Task: estimate the LDA result for tetragonal Al1 Nb1 Zn2 [P4/mmm].
Answer: DOS within ~0.2 eV of E$_F$ 0.240 states/eV per atom and Fermi velocity averaged over the Fermi surface 6.547 10⁵ m/s

Q: What does PBEsol give for rhombohedral sodium bifluoride [R$\bar{3}$m]?
A: The one-third of the trace of the high-frequency dielectric tensor is 1.732, the static refractive index n(0) averaged over directions is 1.316 and the signed birefringence (n$_ε$ − n$_ω$) is 0.074.
When it is measured, the refractive index is 1.33 (single crystal, at 589 nm, along c).

Q: What does LDA (VWN) give for Sn2TiSe4Te2 [C2/m]?
A: The DOS within ~0.2 eV of E$_F$ is 0.383 states/eV per atom.

Q: What does HSE06 give for D022 tantalum trialuminide (+2.25% shear strain between [100] and [001])?
A: The theoretical VBM–CBM gap is 0.00 eV.
Measurements on unstrained TaAl3 (I4/mmm) find a band gap of 0 eV (metallic, no gap).

Q: What does PBEsol+D3(BJ) give for Li2TlGaTe4 [I-4] (-2% uniaxial strain along [001])?
A: The V/N is 29.7 Å^3/atom.

Q: What does PET-OMat-S (machine-learned potential) give for Cd4BeSe2Te3 [Imm2]?
A: The lowest zone-center optical phonon frequency (negative if imaginary) is 29.99 cm-1.

Task: estimate the r2SCAN result for ZrIr2In [P4/mmm].
Answer: density 14.30 g/cm3, ⟨d$_{NN}$⟩ 2.835 Å, lattice constant a 4.325 Å, c-axis length 3.665 Å and In-site bond length averaged over the 12 nearest neighbours 2.909 Å

Q: What does HSE06 give for tetragonal ordered Al$_2$CS$_{0.5}$Se$_{0.5}$ [I$\bar{4}$]?
A: The theoretical VBM–CBM gap is 2.30 eV.

Q: What does PBEsol give for NaH2N [C2]?
A: The E$_{form}$ is -0.40 eV/atom.
Measurements on NaH2N (Fddd) find a formation enthalpy of -28.4 kcal/mol, or -0.308 eV/atom (298 K).

Task: estimate the HSE06 result for rhombohedral Pb3 Se3 Sn1 Te1 [R3m] (remark: without LO-TO splitting).
Answer: maximum zone-center phonon frequency (no LO-TO splitting) 159 cm-1

Q: What does r2SCAN give for orthorhombic Ag1 Sn1 Sr1 Zn2 [Imm2]?
A: The DOS within ~0.2 eV of E$_F$ is 0.429 states/eV per atom, the polarization-averaged intraband plasma energy is 5.637 eV and the (ρλ)_avg over directions is 12.90 10⁻¹⁶ Ω m².

Q: What does r2SCAN give for monoclinic Ag3 Al2 Au1 La2 Mg2 [C2]?
A: The E$_{form}$ is -0.40 eV/atom.

Task: estimate the PBEsol result for trigonal Ga1 In1 La1 [P3m1].
Answer: lattice constant a 4.531 Å, c-axis length 4.351 Å, density 6.942 g/cm3 and ⟨d$_{NN}$⟩ 2.834 Å

Task: estimate the PET-OMat-S (machine-learned potential) result for tetragonal Ca2 La4 N1 O1 Pb2 [I4/mmm].
Answer: V/N 25.8 Å^3/atom

Task: estimate the PET-OMat-S (machine-learned potential) result for orthorhombic As1 Bi2 Na3 Sr3 Zn3 [Imm2].
Answer: incompressibility 27 GPa

Q: What does LDA give for tetragonal calcium chloride [P4$_2$/mnm]?
A: The total-energy difference E − E_Pnnm is 4.25 meV/atom.

Q: What does r2SCAN give for rhombohedral ordered Mg$_{0.4}$Cd$_{0.6}$S [R3m] (at 1 GPa)?
A: The V/N is 23.9 Å^3/atom.

Q: What does PBEsol give for tetragonal As1 Ba2 F2 Sb1 Zn2 [P4mm]?
A: The incompressibility is 51 GPa.

Q: What does HSE06+D3(BJ) give for trigonal Hf1 Se1 Te1 [P3m1] (at 3 GPa)?
A: The theoretical VBM–CBM gap is 0.00 eV.

Q: What does HSE06 give for tetragonal barium tritelluride [P$\bar{4}$2$_1$m] (remark: doubtful: the result may owe much to the strain of another method's geometry)?
A: The theoretical VBM–CBM gap is 1.22 eV.

Q: What does PBEsol give for tetragonal Au1 Ca1 Cu1 Ge2 [I$\bar{4}$m2]?
A: The stiffness matrix element C33 is 153.9 GPa, the polarization-averaged intraband plasma energy is 5.729 eV, the in-plane Drude plasma frequency is 5.178 eV, the unscreened plasma frequency along c is 6.697 eV, the (ρλ)_avg over directions is 13.30 10⁻¹⁶ Ω m² and the basal-plane ρλ is 15.89 10⁻¹⁶ Ω m².

Task: estimate the r²SCAN+SOC result for tetragonal P2 Sc1 Si2 Zr1 [P4mm].
Answer: DOS within ~0.2 eV of E$_F$ 0.457 states/eV per atom

Q: What does r2SCAN give for hexagonal Au2 Sb1 [P6$_3$/mmc]?
A: The ρ$_{0λ}$ along c is 13.60 10⁻¹⁶ Ω m².

Q: What does MS0 give for tetragonal Se8 Si2 Ta1 Y1 [I$\bar{4}$m2]?
A: The hole effective mass m$_h$* harmonically averaged over directions is 0.939 mₑ.

Task: estimate the HSE06 result for monoclinic Al2 Cu1 Ru1 [Cm] (on the lattice of NiCuAl2).
Answer: DOS within ~0.2 eV of E$_F$ 0.232 states/eV per atom and Fermi velocity averaged over the Fermi surface 6.654 10⁵ m/s

Task: estimate the HSE06 result for wurtzite Si$_{0.5}$Ge$_{0.5}$ [P6$_3$mc] (at 6 GPa).
Answer: theoretical smallest valence-to-conduction band gap at the same k-point 1.346 eV

Task: estimate the PBEsol result for tetragonal La4 Li2 Pd3 Pt3 [I4/mmm].
Answer: DOS within ~0.4 eV of E$_F$ 0.405 states/eV per atom

Q: What does r2SCAN give for trigonal Cr5 Se6 Ti1 [P$\bar{3}$1m] (remark: doubtful: the cell and its end members may not have kept one structure)?
A: The energy of mixing ΔE$_{mix}$ (reference states: TiSe and CrSe, both in space group P63/mmc) is 17.30 meV/atom.

Task: estimate the r²SCAN+rVV10 result for monoclinic Cd3 Se1 Te5 Zn3 [Cm].
Answer: V/N 29.6 Å^3/atom

Task: estimate the HSE06 result for hexagonal boron nitride (at 4 GPa).
Answer: theoretical VBM–CBM gap 5.42 eV
Experimentally, BN (hexagonal, P63/mmc) at ambient pressure has a band gap of 6.4 eV (approximate).

Task: estimate the HSE06 result for MnNiPdS6 [P312] (remark: not the ground state).
Answer: magnetic moment per atom 0.33 Bohr magnetons per atom

Q: What does PET-OMat-S (machine-learned potential) give for cubic Ga1 Pt6 Sb1 [Fm$\bar{3}$m]?
A: The E$_{form}$ is -0.30 eV/atom.